Calculated properties

Within PBEsol ΔSCF on r2SCAN+rVV10 geometries, a surface O atom (bonded to H and 3 Hf; donating an H bond to Cl; 2.5 Å below the adsorbate-free surface's top heavy atom) beside intact adsorbed SiMeCl3 on amorphous HfO2 with 6.7 OH per nm² (coverage 0.84 per nm²) (remark: its lab check passed, but had no case like this; one small patch, and a learned potential made the glass; at best metastable, as a reacted form is lower; a bond of the surface opens) is found to have an O 1s binding energy (referenced to the vacuum level of the adsorbate-free surface, calibrated to one measured line) of 536.71 eV and a ΔE_B(O 1s) relative to the substrate line of 2.19 eV.
Within r2SCAN ΔSCF, an O atom (bonded to 2 Mo at 1.97 to 2.08 Å and 1 La at 2.21 Å; bonded to the added La; 1.3 Å outside the electrode's outer plane) at La on Mo's site (1.6 Å into the amorphous SiO2 from the electrode's outer plane) in a stack of Mo(110)–amorphous SiO2–Mo(110) junction with O added at an areal density of 1.8 nm⁻² (remark: atoms' shifts narrowly missed their lab check; one small model of the interface; the stack has a lower, rebuilt form; includes a wider rearrangement of the stack; atoms move off their sites; the oxide's binding energies are probably too high) is found to have an O 1s core-electron binding energy (CEBE) from the Fermi level, with one-line calibration to experiment of 530.06 eV.
An O atom (bonded to 2 Zr at 2.13 to 2.31 Å and 2 Hf at 2.17 to 2.30 Å; 3.5 Å from the defect's centre; 4.1 Å into the orthorhombic Hf0.5Zr0.5O2 from the electrode's outer plane that the polarization points away from) at interstitial H (1.5 Å into the orthorhombic Hf0.5Zr0.5O2 from the electrode's outer plane that the polarization points away from) in a stack of Hf0.5Zr0.5O2 (orthorhombic) between two W(001) contacts was studied in LAK ΔSCF on r2SCAN geometries (remark: atoms' shifts narrowly missed their lab check; one small model of the interface; the oxide's binding energies are probably too high), where its O 1s core-electron binding energy (CEBE) from the Fermi level, with one-line calibration to experiment equals 530.95 eV.
Within PBEsol ΔSCF on r2SCAN+rVV10 geometries, an O atom (in C9H21O3Ti; bonded to C and Ti) of the adsorbed product of the step Ti(OiPr)4 → Ti(OiPr)3* + OiPr* on clean anatase TiO2(101) surface (adsorption density 0.86 nm⁻²) (remark: its lab check passed, but had no case like this; the product may have lower forms) is found to have an O 1s binding energy (referenced to the vacuum level of the adsorbate-free surface, calibrated to one measured line) of 537.34 eV and a ΔE_B(O 1s) relative to the substrate line of 1.67 eV.
Within r2SCAN ΔSCF on r2SCAN+rVV10 geometries, an O atom (bonded to C, and to Ti of the surface) of intact adsorbed Mo(CO)6 on bare C54-TiSi2(001) (coverage 0.64 per nm²) (remark: its lab check passed, but had no case like this; the thin slab distorts; the surface is metastable, as it has a lower form; at best metastable, as a reacted form is lower) is found to have an E_B(O 1s) (E_F = 0, calibrated to one experimental line) of 532.38 eV.
An O atom (in a molecule with no bond to the surface; bonded to C; one of 6 alike) of intact adsorbed W(CO)6 on amorphous Al2O3 with 7.2 OH per nm² (coverage 0.90 per nm²) was studied in PBEsol ΔSCF on r2SCAN+rVV10 geometries (remark: its lab check passed, but had no case like this; one small patch, and a learned potential made the glass; the surface is metastable, as it has a lower form; a bond of the surface opens), where its O 1s binding energy (referenced to the vacuum level of the adsorbate-free surface, calibrated to one measured line) equals 538.84 eV and its ΔE_B(O 1s) relative to the substrate line equals 2.80 eV.
Within HSE06 ΔSCF on r2SCAN+rVV10 geometries, a surface O atom (bonded to 2 Zr, and to Si of the adsorbate; 0.1 Å above the adsorbate-free surface's top heavy atom) beside intact adsorbed SiH(NMe2)3 on bare (-111) surface of monoclinic ZrO2 (adsorption density 0.75 nm⁻²) (remark: its lab check passed, but had no case like this) is found to have an O 1s binding energy (referenced to the vacuum level of the adsorbate-free surface, calibrated to one measured line) of 535.26 eV and a ΔE_B(O 1s) relative to the substrate line of 0.08 eV.
A surface O atom (bonded to 3 La, and to Si of the adsorbate; 0.2 Å below the adsorbate-free surface's top heavy atom) beside the adsorbed product of the step O-H* + Si2Cl6 → O-Si(SiCl3)Cl2* + HCl (SiCl3 = trichlorosilyl) on hydroxylated hexagonal La2O3(0001), with 10.0 OH per nm² (coverage 0.83 per nm²) was studied in PBEsol ΔSCF on r2SCAN+rVV10 geometries (remark: its lab check passed, but had no case like this; one of several forms of this termination; the surface is metastable, as it has a lower form; the product may have lower forms; a little less sure, as it converged slowly), where its O 1s binding energy (referenced to the vacuum level of the adsorbate-free surface, calibrated to one measured line) equals 534.06 eV.
Within r2SCAN ΔSCF on r2SCAN+rVV10 geometries, an O atom (bonded to Ru, and to Ga of the surface; one of 2 alike) of intact adsorbed RuO4 on bare GaAs(110) (coverage 0.74 per nm²) (remark: its lab check passed, but had no case like this; partly dissociated, with a bond stretched by over 18%; a bond of the surface opens) is found to have an O 1s binding energy (referenced to the vacuum level of the adsorbate-free surface, calibrated to one measured line) of 534.38 eV.
An O atom (bonded to 4 Hf at 2.09 to 2.48 Å; 2.5 Å from the defect's centre; 4.2 Å into the monoclinic HfO2(010) from the electrode's outer plane) at an O vacancy (4.4 Å into the monoclinic HfO2(010) from the electrode's outer plane) in a stack of m-phase HfO2(010) film between TiN(001) contacts was studied in LAK ΔSCF on r2SCAN geometries (remark: atoms' shifts narrowly missed their lab check; one small model of the interface; the stack has a lower, rebuilt form; the oxide's binding energies are probably too high), where its O 1s core-electron binding energy (CEBE) from the Fermi level, with one-line calibration to experiment equals 531.64 eV.
A surface O atom (bonded to H and Zn, and to Hf of the adsorbate; donating an H bond to O; 0.5 Å above the adsorbate-free surface's top heavy atom; one of 2 alike) beside intact adsorbed Hf(NMe2)4 on hydroxyl-covered wurtzite-type ZnO(0001) bearing 5.6 bridge-bonded OH groups per square nanometer (adsorption density 0.92 nm⁻²) was studied in PBEsol ΔSCF on r2SCAN+rVV10 geometries (remark: its lab check passed, but had no case like this; the slab has an unscreened polarization field; the slab's own field lowers the top's lines by roughly 0.2 eV against the substrate's; a bond of the surface opens), where its O 1s binding energy (referenced to the vacuum level of the adsorbate-free surface, calibrated to one measured line) equals 534.06 eV and its ΔE_B(O 1s) relative to the substrate line equals 0.54 eV.
Within PBEsol ΔSCF on r2SCAN+rVV10 geometries, an O atom (in H2O, which has no bond to the surface; bonded to 2 H) of reacted H2O2 (split into H2O (with no bond to the surface) and O (on Si)) on (111) face of silicon whose topmost atoms each carry a single chlorine atom (adsorption density 0.87 nm⁻²) (remark: other products may be lower) is found to have an O 1s binding energy (referenced to the vacuum level of the adsorbate-free surface, calibrated to one measured line) of 537.89 eV.
An O atom (in HO2; bonded to H and O; donating an H bond to N) of reacted O2 (turned into HO2 (with H from the slab, on Si)) on β-Si3N4(0001) with 6.0 Si-H and 6.0 NH per nm² (adsorption density 0.67 nm⁻²) was studied in PBEsol ΔSCF on r2SCAN+rVV10 geometries (remark: its lab check passed, but had no case like this; other products may be lower; less sure, as electrons probably drifted into a level that the hole pulls down), where its O 1s binding energy (referenced to the vacuum level of the adsorbate-free surface, calibrated to one measured line) equals 537.41 eV.
Within r2SCAN ΔSCF on r2SCAN+rVV10 geometries, an O atom (in C4H13N2OV; bonded to H and V; accepting 2 H bonds from O) of the adsorbed product of the step O-V(NMe2)3* + H2O → O-V(NMe2)2(OH)* + HNMe2 (earlier: V(NMe2)4 binds at O-H and loses NMe2 as HNMe2) on (101)-oriented α-cristobalite SiO2 with a single-silanol surface concentration of 4.9 × 10¹⁴ cm⁻² (adsorption density 0.61 nm⁻²) (remark: its lab check passed, but had no case like this; the product may have lower forms) is found to have an O 1s binding energy (referenced to the vacuum level of the adsorbate-free surface, calibrated to one measured line) of 537.82 eV, a ΔE_B(O 1s) relative to the substrate line of -0.15 eV, a ΔBE_initial(O 1s) vs. substrate peak of 0.22 eV and a final-state relaxation term in BE(O 1s) − BE(substrate O 1s) of -0.37 eV.
Within HSE06 ΔSCF on r2SCAN+rVV10 geometries, a surface O atom (bonded to 3 In, and to Si of the adsorbate; 0.2 Å above the adsorbate-free surface's top heavy atom) beside reacted SiH2Cl2 (split into ClH2Si (on O) and Cl (on In)) on bare (111) surface of cubic bixbyite In2O3 (adsorption density 0.56 nm⁻²) (remark: its lab check passed, but had no case like this; other products may be lower) is found to have an O 1s binding energy (referenced to the vacuum level of the adsorbate-free surface, calibrated to one measured line) of 536.68 eV and a ΔE_B(O 1s) relative to the substrate line of 1.78 eV.
An O atom (bonded to 3 Hf at 2.07 to 2.45 Å and 1 Ti at 2.10 Å; 3.3 Å from the defect's centre; 2.0 Å into the amorphous HfO2 from the electrode's outer plane) at interstitial H (4.0 Å into the amorphous HfO2 from the electrode's outer plane) in a stack of a-HfO2/a-SiO2 between TiN(001) electrodes with 1.7 extra O atoms per nm² was studied in r2SCAN ΔSCF (remark: atoms' shifts narrowly missed their lab check; one small model of the interface; the stack has a lower, rebuilt form; includes a wider rearrangement of the stack; the oxide's binding energies are probably too high), where its O 1s core-electron binding energy (CEBE) from the Fermi level, with one-line calibration to experiment equals 531.04 eV.
Within PBEsol ΔSCF on r2SCAN+rVV10 geometries, an O atom (in C6H5CoO; bonded to C, and to Cu of the surface) of the adsorbed product of the step CoCp(CO)2 → Co(C5H5)(CO)* + CO* on clean Cu(100) surface (adsorption density 0.99 nm⁻²) (remark: its lab check passed, but had no case like this; the product may have lower forms) is found to have an E_B(O 1s) (E_F = 0, calibrated to one experimental line) of 531.55 eV.
A surface O atom (bonded to H and 3 Y; 0.5 Å below the adsorbate-free surface's top heavy atom) beside reacted acetic acid (split into C2H3O2 (on Y) and H (on O)) on bixbyite-phase Y2O3 (111) surface after fluorination (3.1 × 10¹⁴ bridging F atoms/cm²) (adsorption density 0.52 nm⁻²) was studied in HSE06 ΔSCF on r2SCAN+rVV10 geometries (remark: its lab check passed, but had no case like this; other products may be lower), where its O 1s binding energy (referenced to the vacuum level of the adsorbate-free surface, calibrated to one measured line) equals 536.66 eV and its ΔE_B(O 1s) relative to the substrate line equals 2.74 eV.
A surface O atom (bonded to 2 W, and to Mo of the adsorbate; 0.4 Å above the adsorbate-free surface's top heavy atom) beside reacted MoF6 (split into F5Mo (on O and W) and F (on W)) on O(2×1)/W(110) with threefold-hollow adsorption at θ_O = 0.5 (adsorption density 0.88 nm⁻²) was studied in PBEsol ΔSCF on r2SCAN+rVV10 geometries (remark: its lab check passed, but had no case like this; other products may be lower), where its E_B(O 1s) (E_F = 0, calibrated to one experimental line) equals 531.22 eV.
An O atom (bonded to 3 Al of the surface) of reacted RuO4 (split into O3Ru (on Al) and O (on Al)) on bare Al(111) (coverage 0.91 per nm²) was studied in RPBE ΔSCF on r2SCAN+rVV10 geometries (remark: its lab check passed, but had no case like this; other products may be lower), where its E_B(O 1s) (E_F = 0, calibrated to one experimental line) equals 531.02 eV.
A surface O atom (bonded to 2 Ga, and to Al of the adsorbate; 0.4 Å above the adsorbate-free surface's top heavy atom) beside reacted AlMe3 (split into C2H6Al (on Ga and O) and CH3 (on Ga)) on bare β-Ga2O3 (010) surface (adsorption density 0.73 nm⁻²) was studied in PBEsol ΔSCF on r2SCAN+rVV10 geometries (remark: its lab check passed, but had no case like this; the surface is metastable, as it has a lower form; other products may be lower), where its O 1s binding energy (referenced to the vacuum level of the adsorbate-free surface, calibrated to one measured line) equals 537.78 eV and its ΔE_B(O 1s) relative to the substrate line equals 1.36 eV.
Within PBEsol ΔSCF on r2SCAN+rVV10 geometries, a surface O atom (bonded to Ta, and to Si of the adsorbate; accepting an H bond from O; 1.1 Å below the adsorbate-free surface's top heavy atom) beside reacted SiH2Cl2 (split into ClH2Si (on O) and Cl (on Ta)) on a-Ta2O5 functionalized with OH at 4.7 groups/nm² (adsorption density 0.79 nm⁻²) (remark: its lab check passed, but had no case like this; one small patch, and a learned potential made the glass; the surface is metastable, as it has a lower form; other products may be lower) is found to have an O 1s binding energy (referenced to the vacuum level of the adsorbate-free surface, calibrated to one measured line) of 535.81 eV and a ΔE_B(O 1s) relative to the substrate line of 0.47 eV.
An O atom (bonded to 1 Ti at 1.84 Å and 1 Ta at 1.92 Å with an angle of 153°; 3.5 Å from the defect's centre; 2.0 Å into the amorphous Ta2O5 from the electrode's outer plane) at interstitial H (2.4 Å into the amorphous Ta2O5 from the electrode's outer plane) in a stack of sandwich of non-crystalline Ta2O5 between TiN(001) slabs (oxygen content raised by 5.2 atoms per nm²) was studied in LAK ΔSCF on r2SCAN geometries (remark: atoms' shifts narrowly missed their lab check; one small model of the interface; the oxide's binding energies are probably too high), where its O 1s core-electron binding energy (CEBE) from the Fermi level, with one-line calibration to experiment equals 530.06 eV.
An O atom (bonded to H and C, and to Ga of the surface; donating an H bond to N) of intact adsorbed iPrOH on bare GaN(10-10) surface (adsorption density 1.01 nm⁻²) was studied in r2SCAN ΔSCF on r2SCAN+rVV10 geometries (remark: its lab check passed, but had no case like this; at best metastable, as a reacted form is lower), where its O 1s binding energy (referenced to the vacuum level of the adsorbate-free surface, calibrated to one measured line) equals 537.49 eV.